Calculated properties

A (001) slab of Ti₂V₂C₃ (space group C2/m) (4.9 Å thick film) was studied in r²SCAN (remark: doubtful: it includes the strain energy of another functional's geometry), where its surface energy σ equals 2.61 J m-2.
A neutral Hf-on-Zr antisite (next to 6 Bi, 2 Hf and 2 Zr) in HfZr3Bi4 (space group Pmmn) (32-atom cell) was studied in r²SCAN, where its mean outward NN displacement Δr around the defect equals -0.007 Å and its largest displacement of a host atom equals 0.014 Å.
Mg₂NbIr (space group F-43m) was studied in PBEsol, where its VRH shear modulus G equals 66.50 GPa, its modulus of elasticity (Hill average) equals 173.1 GPa, its elastic stiffness constant C11 equals 197.4 GPa, its elastic stiffness constant C12 equals 119.1 GPa and its elastic stiffness constant C44 equals 94.83 GPa.
Within HISS, a (0001) slab of Hf₃ZrIn₃ (space group P6₃/m) (12.5 Å thick film) is found to have a computed band gap of 0.00 eV.